Computed values

With r2SCAN, we obtain for rhombohedral Li3SCl (space group R-3m, rhombohedral) a magnetic moment of 0.00 μ_B/atom.